DFT results

We ran HSE06+D3(BJ) on monoclinic InSeI (C2/m) and found that its computed band gap is 2.0 eV.